* InGa₂AlAs₄ [Pmm2], Fe_Ga (site 1 of 2), on 1 of 8 sublattice sites: WC (remark: doubtful: it includes the strain energy of another functional's geometry) substitution energy E_sub 1.96 eV